{"compound": "SrMg2N2", "space_group": "P-3m1", "system": "no spin", "method": "DFT (r2SCAN)", "calculated least direct gap [eV]": 2.42}
{"compound": "Ba2Mn2O5(100) surface", "space_group": "C2", "method": "DFT (r2SCAN)", "surface energy [J/m²]": 1.03}
{"compound": "Nb6Si", "space_group": "R-3m", "method": "DFT (r2SCAN)", "density [g/cm³]": 8.03, "energy above competing phases [meV/atom]": 136, "cohesive energy [eV/atom]": 6.33, "states at Fermi level [per eV per atom]": 0.59}
{"compound": "ZnV7O12", "space_group": "P1", "method": "r2SCAN+U", "remark": "the magnetic order is undecided", "net moment [μB per atom]": 0.65}